Relaxed structures from a DFT study of Al(CH3)2F adsorbed on Al/Ru-terminated RuAl(110)

They can include metastable forms and reference structures, such as a clean host or a free molecule. Learned potentials proposed many of the starting structures, and made any amorphous part.

A slab (Al33C2FH6Ru32), relaxed in rev-vdW-DF2 with the first 32 atoms held:
74
Lattice="10.3674 0 0 -3.4558 9.7744 0 0 0 25" pbc="T T F"
Ru 0.864 1.222 6
Al 3.456 1.222 6
Ru 6.048 1.222 6
Al 8.639 1.222 6
Al 0 3.665 6
Ru 2.592 3.665 6
Al 5.184 3.665 6
Ru 7.776 3.665 6
Ru -0.864 6.109 6
Al 1.728 6.109 6
Ru 4.32 6.109 6
Al 6.912 6.109 6
Al -1.728 8.553 6
Ru 0.864 8.553 6
Al 3.456 8.553 6
Ru 6.048 8.553 6
Al 0 0 8.116
Ru 2.592 0 8.116
Al 5.184 0 8.116
Ru 7.776 0 8.116
Ru -0.864 2.444 8.116
Al 1.728 2.444 8.116
Ru 4.32 2.444 8.116
Al 6.912 2.444 8.116
Al -1.728 4.887 8.116
Ru 0.864 4.887 8.116
Al 3.456 4.887 8.116
Ru 6.048 4.887 8.116
Ru -2.592 7.331 8.116
Al 0 7.331 8.116
Ru 2.592 7.331 8.116
Al 5.184 7.331 8.116
Ru 0.86 1.223 10.2
Al 3.462 1.223 10.209
Ru 6.055 1.22 10.206
Al 8.641 1.221 10.207
Al 0.008 3.68 10.213
Ru 2.589 3.67 10.205
Al 5.184 3.665 10.202
Ru 7.779 3.659 10.206
Ru -0.852 6.112 10.235
Ru 4.314 6.11 10.205
Al 6.913 6.103 10.209
Ru 0.865 8.54 10.235
Al 3.444 8.54 10.213
Al -1.726 8.551 10.192
Ru 6.045 8.556 10.2
Al 1.725 6.111 10.302
Ru 2.542 0.013 12.275
Al 5.149 0.022 12.314
Al 10.333 0.024 12.339
Al 1.765 2.421 12.302
Al 6.93 2.431 12.342
Ru -0.863 2.452 12.277
Ru 4.345 2.462 12.296
Al 3.436 4.901 12.312
Ru 6.038 4.857 12.296
Al 8.607 4.912 12.314
Al 5.217 7.303 12.302
Ru 7.747 7.373 12.275
Ru 4.312 9.771 12.276
Ru 0.836 4.805 12.428
Al -0.025 7.349 12.399
Ru 2.66 7.385 12.428
Al 1.432 6.319 14.393
F -0.043 7.362 14.418
H 0.44 3.728 14.453
H 3.542 8.119 14.45
C 0.888 4.532 15.084
C 2.935 7.428 15.081
H 1.746 4.068 15.593
H 3.66 6.775 15.59
H 0.093 4.776 15.808
H 2.44 8.097 15.806

A slab (Al33C2FH6Ru32), relaxed in rev-vdW-DF2 with the first 32 atoms held:
74
Lattice="10.3674 0 0 -3.4558 9.7744 0 0 0 25" pbc="T T F"
Ru 0.864 1.222 6
Al 3.456 1.222 6
Ru 6.048 1.222 6
Al 8.639 1.222 6
Al 0 3.665 6
Ru 2.592 3.665 6
Al 5.184 3.665 6
Ru 7.776 3.665 6
Ru -0.864 6.109 6
Al 1.728 6.109 6
Ru 4.32 6.109 6
Al 6.912 6.109 6
Al -1.728 8.553 6
Ru 0.864 8.553 6
Al 3.456 8.553 6
Ru 6.048 8.553 6
Al 0 0 8.116
Ru 2.592 0 8.116
Al 5.184 0 8.116
Ru 7.776 0 8.116
Ru -0.864 2.444 8.116
Al 1.728 2.444 8.116
Ru 4.32 2.444 8.116
Al 6.912 2.444 8.116
Al -1.728 4.887 8.116
Ru 0.864 4.887 8.116
Al 3.456 4.887 8.116
Ru 6.048 4.887 8.116
Ru -2.592 7.331 8.116
Al 0 7.331 8.116
Ru 2.592 7.331 8.116
Al 5.184 7.331 8.116
Ru 0.859 1.226 10.21
Al 3.455 1.225 10.2
Ru 6.055 1.21 10.209
Al 8.63 1.207 10.228
Al -0.003 3.662 10.207
Ru 2.583 3.672 10.209
Al 5.183 3.662 10.214
Ru 7.78 3.665 10.204
Ru -0.858 6.102 10.206
Al 1.743 6.128 10.226
Ru 4.308 6.105 10.208
Al 6.913 6.111 10.203
Al -1.729 8.552 10.214
Ru 0.872 8.553 10.21
Ru 6.043 8.568 10.207
Al 3.459 8.545 10.307
Al 5.197 7.329 12.237
Ru 2.602 0.029 12.29
Ru 4.298 2.422 12.291
Ru 9.499 2.444 12.287
Al 1.708 2.457 12.338
Al 6.884 2.458 12.302
Al -1.715 4.877 12.343
Ru 0.86 4.891 12.278
Al 3.479 4.867 12.335
Ru 6.073 4.886 12.293
Ru -2.581 7.308 12.296
Al -0.022 7.358 12.301
Al -3.437 9.758 12.333
Al 1.757 9.751 12.307
Ru 7.812 0.051 12.503
Ru 2.575 7.268 12.48
Al 3.885 8.276 14.409
H 1.425 6.686 14.528
C 7.621 0.572 14.806
H 6.959 1.444 14.8
C 2.118 7.427 14.963
H 8.632 0.873 15.101
F 5.077 7.599 15.399
H 1.492 8.243 15.357
H 7.242 0.031 15.717
H 2.596 6.879 15.794

A slab (Al33C2FH6Ru32), relaxed in rev-vdW-DF2 with the first 32 atoms held:
74
Lattice="10.3674 0 0 -3.4558 9.7744 0 0 0 25" pbc="T T F"
Ru 0.864 1.222 6
Al 3.456 1.222 6
Ru 6.048 1.222 6
Al 8.639 1.222 6
Al 0 3.665 6
Ru 2.592 3.665 6
Al 5.184 3.665 6
Ru 7.776 3.665 6
Ru -0.864 6.109 6
Al 1.728 6.109 6
Ru 4.32 6.109 6
Al 6.912 6.109 6
Al -1.728 8.553 6
Ru 0.864 8.553 6
Al 3.456 8.553 6
Ru 6.048 8.553 6
Al 0 0 8.116
Ru 2.592 0 8.116
Al 5.184 0 8.116
Ru 7.776 0 8.116
Ru -0.864 2.444 8.116
Al 1.728 2.444 8.116
Ru 4.32 2.444 8.116
Al 6.912 2.444 8.116
Al -1.728 4.887 8.116
Ru 0.864 4.887 8.116
Al 3.456 4.887 8.116
Ru 6.048 4.887 8.116
Ru -2.592 7.331 8.116
Al 0 7.331 8.116
Ru 2.592 7.331 8.116
Al 5.184 7.331 8.116
Ru 0.879 1.217 10.203
Al 3.466 1.239 10.218
Ru 6.058 1.216 10.207
Al 8.645 1.229 10.207
Al 5.172 3.644 10.174
Al -0.005 3.658 10.193
Ru 2.585 3.676 10.205
Ru 7.773 3.683 10.25
Ru -0.874 6.094 10.242
Al 1.727 6.128 10.207
Ru 4.322 6.105 10.208
Al 6.926 6.135 10.248
Al -1.742 8.531 10.224
Al 3.447 8.544 10.204
Ru 0.852 8.566 10.21
Ru 6.042 8.553 10.21
Ru 2.604 0.005 12.274
Al 5.172 0.022 12.346
Al 10.347 0.017 12.314
Ru -0.81 2.435 12.282
Al 1.779 2.43 12.342
Al 6.954 2.41 12.337
Ru 4.367 2.491 12.309
Ru 6 4.84 12.275
Ru 0.881 4.857 12.267
Al 3.43 4.913 12.342
Al 0.014 7.308 12.314
Al 5.197 7.315 12.318
Ru 2.595 7.355 12.307
Ru 4.307 9.753 12.285
Al -1.708 4.882 12.469
Ru -2.591 7.402 12.475
F 8.487 4.831 14.431
Al 7.047 5.959 14.399
H -1.501 8.584 14.602
C -2.309 7.848 14.735
H 7.229 8.379 15.228
H -1.861 7.157 15.485
H 5.349 4.745 15.903
C 5.881 5.706 15.956
H 5.122 6.503 16.011
H 6.465 5.72 16.891

A slab (Al33C2FH6Ru32), relaxed in rev-vdW-DF2 with the first 32 atoms held:
74
Lattice="10.3674 0 0 -3.4558 9.7744 0 0 0 25" pbc="T T F"
Ru 0.864 1.222 6
Al 3.456 1.222 6
Ru 6.048 1.222 6
Al 8.639 1.222 6
Al 0 3.665 6
Ru 2.592 3.665 6
Al 5.184 3.665 6
Ru 7.776 3.665 6
Ru -0.864 6.109 6
Al 1.728 6.109 6
Ru 4.32 6.109 6
Al 6.912 6.109 6
Al -1.728 8.553 6
Ru 0.864 8.553 6
Al 3.456 8.553 6
Ru 6.048 8.553 6
Al 0 0 8.116
Ru 2.592 0 8.116
Al 5.184 0 8.116
Ru 7.776 0 8.116
Ru -0.864 2.444 8.116
Al 1.728 2.444 8.116
Ru 4.32 2.444 8.116
Al 6.912 2.444 8.116
Al -1.728 4.887 8.116
Ru 0.864 4.887 8.116
Al 3.456 4.887 8.116
Ru 6.048 4.887 8.116
Ru -2.592 7.331 8.116
Al 0 7.331 8.116
Ru 2.592 7.331 8.116
Al 5.184 7.331 8.116
Ru 0.867 1.213 10.209
Al 3.443 1.201 10.226
Ru 6.039 1.228 10.209
Al 8.637 1.221 10.2
Al 0.001 3.666 10.214
Ru 2.601 3.662 10.206
Al 5.186 3.669 10.206
Ru 7.77 3.669 10.21
Ru -0.88 6.108 10.207
Al 1.727 6.107 10.203
Ru 4.322 6.104 10.204
Al 6.923 6.123 10.229
Ru 6.062 8.55 10.209
Ru 0.864 8.565 10.208
Al 3.459 8.554 10.214
Al -1.719 8.552 10.307
Al 0.007 7.318 12.237
Ru 7.789 0.027 12.291
Ru 4.315 2.446 12.278
Ru 9.48 2.424 12.29
Al 1.695 2.455 12.3
Al 6.893 2.457 12.338
Al -1.706 4.875 12.333
Ru 0.889 4.884 12.295
Al 3.47 4.878 12.344
Ru 6.046 4.89 12.287
Ru 2.602 7.307 12.293
Al 5.162 7.351 12.302
Al -3.423 9.755 12.308
Al 1.755 9.759 12.335
Ru 2.646 0.037 12.48
Ru 7.741 7.279 12.504
Al -1.322 8.24 14.411
H 2.816 1.314 14.522
C 7.187 7.281 14.805
H 6.139 7.599 14.797
C 2.352 0.414 14.963
H 7.254 6.231 15.11
H 1.378 0.733 15.363
F -0.29 7.339 15.401
H 7.56 7.834 15.711
H 3.035 0.148 15.789

A slab (Al33C2FH6Ru32), relaxed in rev-vdW-DF2 with the first 32 atoms held:
74
Lattice="10.3674 0 0 -3.4558 9.7744 0 0 0 25" pbc="T T F"
Ru 0.864 1.222 6
Al 3.456 1.222 6
Ru 6.048 1.222 6
Al 8.639 1.222 6
Al 0 3.665 6
Ru 2.592 3.665 6
Al 5.184 3.665 6
Ru 7.776 3.665 6
Ru -0.864 6.109 6
Al 1.728 6.109 6
Ru 4.32 6.109 6
Al 6.912 6.109 6
Al -1.728 8.553 6
Ru 0.864 8.553 6
Al 3.456 8.553 6
Ru 6.048 8.553 6
Al 0 0 8.116
Ru 2.592 0 8.116
Al 5.184 0 8.116
Ru 7.776 0 8.116
Ru -0.864 2.444 8.116
Al 1.728 2.444 8.116
Ru 4.32 2.444 8.116
Al 6.912 2.444 8.116
Al -1.728 4.887 8.116
Ru 0.864 4.887 8.116
Al 3.456 4.887 8.116
Ru 6.048 4.887 8.116
Ru -2.592 7.331 8.116
Al 0 7.331 8.116
Ru 2.592 7.331 8.116
Al 5.184 7.331 8.116
Ru 0.87 1.221 10.212
Al 3.453 1.211 10.174
Al 8.649 1.224 10.188
Al -0.007 3.668 10.204
Ru 2.582 3.673 10.213
Al 5.183 3.67 10.228
Ru 7.75 3.654 10.242
Ru -0.865 6.117 10.205
Al 1.724 6.116 10.201
Ru 4.32 6.099 10.207
Al 6.917 6.116 10.232
Al -1.732 8.546 10.228
Al 3.45 8.548 10.203
Ru 0.861 8.555 10.215
Ru 6.056 8.554 10.201
Ru 6.065 1.231 10.254
Ru 2.626 0.037 12.293
Ru 7.805 0.018 12.264
Ru -0.842 2.398 12.274
Ru 4.286 2.427 12.295
Al -1.665 4.841 12.282
Ru 0.888 4.907 12.288
Al 3.489 4.884 12.33
Ru 2.564 7.313 12.294
Al 5.123 7.383 12.282
Al 1.719 2.458 12.361
Al -0.042 7.344 12.356
Ru 7.748 7.28 12.39
Al -3.411 9.726 12.354
Al 1.747 9.761 12.357
Al 6.933 2.462 12.498
Ru 6.082 5 12.451
C 6.873 6.01 14.244
H 7.55 6.974 14.243
Al 5.253 3.535 14.364
F 6.772 2.521 14.471
H 7.499 5.342 14.857
H 6.042 6.364 14.872
H 3.771 4.671 16.128
C 4.556 3.9 16.155
H 4.117 2.99 16.594
H 5.356 4.244 16.83
